First-principles data

Ni4La2GeSb3 [P-4m2], (103)-oriented surface, non-spin-polarized
functional: r²SCAN
surface formation energy: 1.05 J/m^2

Al4ThC4 [P-3m1], (01-11)-oriented surface
functional: r²SCAN
surface formation energy: 1.48 J/m^2

PdGe64 [R-3m], (10-11)-oriented surface
functional: r²SCAN
surface formation energy: 1.03 J/m^2

ScPd [Pm-3m], (221) surface
functional: r²SCAN
surface formation energy: 1.45 J/m^2

Sn5Ni5Nb4 [I-4], (310)-oriented surface, non-spin-polarized
functional: r²SCAN
surface formation energy: 1.97 J/m^2

Cr2MgSe4 [Fd-3m], (311)-oriented surface
functional: r²SCAN
remark: may be polar
surface formation energy: 0.77 J/m^2

stibnite-type BiSbSe3, (100)-oriented surface
functional: r2SCAN+D4
surface formation energy: 0.19 J/m^2

Mn3Hf2Ge [P6_3/mmc], (11-20)-oriented surface
functional: r²SCAN
surface formation energy: 1.86 J/m^2

alpha-SrSiO3 [C2/c], (110)-oriented surface
functional: r²SCAN
surface formation energy: 0.86 J/m^2

Ba8As5Cl [I-4], (211)-oriented surface
functional: r2SCAN+rVV10
surface formation energy: 0.66 J/m^2

CsI5 [Cmcm], (010) surface
functional: r2SCAN+rVV10
surface formation energy: 0.19 J/m^2

Sn3SbSe6 [P2_1/m], (10-3)-oriented surface
functional: r2SCAN+rVV10
surface formation energy: 0.25 J/m^2

Ce3S4 [I-43d], (111)-oriented surface
functional: r²SCAN
surface formation energy: 0.76 J/m^2

Pt4Si [P4/nmm], (112)-oriented surface
functional: r²SCAN
surface formation energy: 1.72 J/m^2

Cr2TeO6 [P4_2/mnm], (210)-oriented surface
functional: r2SCAN+U
remark: may be polar
surface formation energy: 1.62 J/m^2

ordered ScMg0.5Hg0.5 [Fm-3m], (110)-oriented surface
functional: r²SCAN
surface formation energy: 1.09 J/m^2

BiCu5Y12 [Immm], (011)-oriented surface
functional: r²SCAN
remark: perhaps lowered by a distortion
surface formation energy: 1.03 J/m^2

Ir5Y6 [Immm], (013)-oriented surface
functional: r²SCAN
surface formation energy: 1.38 J/m^2

SiC6As2H18Cl4 [P21/c], (102) surface
functional: r2SCAN+rVV10
surface formation energy: 0.14 J/m^2

Ir3ScCs12F28 [Immm], (110)-oriented surface
functional: r²SCAN
surface formation energy: 0.17 J/m^2

AuCa35N12Te18 [P1], (110)-oriented surface
functional: r2SCAN+rVV10
surface formation energy: 0.71 J/m^2

TbPd2Sn [Fm-3m], (331) surface
functional: r²SCAN
surface formation energy: 1.19 J/m^2

C49 HfSi2 [Cmcm], (010) surface
functional: r²SCAN
surface formation energy: 1.83 J/m^2

Nb3Te2 [I4/mmm], (001)-oriented surface
functional: r2SCAN+D4
surface formation energy: 0.18 J/m^2

TaSe5 [Cmcm], (021)-oriented surface
functional: r2SCAN+D4
surface formation energy: 0.12 J/m^2

anti-CdI2-type Ti2O, (01-12)-oriented surface
functional: r²SCAN
surface formation energy: 2.00 J/m^2

K2Cs [Fd-3m], (111)-oriented surface
functional: RPBE
surface formation energy: 0.08 J/m^2

ordered Mg0.2Zn0.8Te [P3m1], (11-21)-oriented surface
functional: r²SCAN
surface formation energy: 0.33 J/m^2

Sn3Au3K [Pmmn], (120)-oriented surface
functional: r²SCAN
surface formation energy: 0.50 J/m^2

ZnK2GeTe4 [I-42m], (110)-oriented surface
functional: r2SCAN+rVV10
surface formation energy: 0.32 J/m^2

InNi2BiO6 [R3], (2-1-13)-oriented surface
functional: r²SCAN
surface formation energy: 1.06 J/m^2

Rb3I2Br [Immm], (001)-oriented surface
functional: r2SCAN+rVV10
surface formation energy: 0.24 J/m^2